Calculated properties

1. amorphous Hf74Al19Si7 oxide: r2SCAN+rVV10 (remark: a learned potential made the glass) mass density (ρ) 8.18 g cm⁻³